Computed values

F on O's site in amorphous In-Ga-Zn oxide (In:Ga:Zn = 1:4:1), at an O site originally bonded to Ga at 1.87 Å, Ga at 2.10 Å, In at 2.18 Å
functional: DD-PBE0
remark: a learned potential made the glass; not checked against measurements; one site in one model
(+1/−1) level's depth below the conduction band minimum: -0.48 eV

interstitial O in amorphous InGaZnO4 of low density (5.24 g/cm³), at a site where it rests at charge 0 as a peroxide ion, with O bonded to In at 2.14 Å, In at 2.15 Å, and O bonded to Zn at 2.04 Å, In at 2.28 Å
functional: HSE06 (relaxed in HSE06)
remark: a learned potential made the glass; not checked against measurements, and a related check on crystals missed; one site in one model; includes a lasting rearrangement of the glass
(−1/−2) level's depth below the conduction band minimum: 1.64 eV
(0/−2) level relative to the valence band maximum: 1.26 eV
(−1/−2) level relative to the valence band maximum: 0.85 eV